DFT results

| formula | system | theory | minimum H(molecule)–Cu(surface) distance [angstrom] | net molecular charge in the adsorbed state (Bader partitioning) [e] |
|---|---|---|---|---|
| clean copper (111) surface | bis(2,4-dimethylpentadienyl)ruthenium adsorbed, simulation cell cross-section 1.48 nm² | r²SCAN+rVV10 | 2.11 | 0.05 |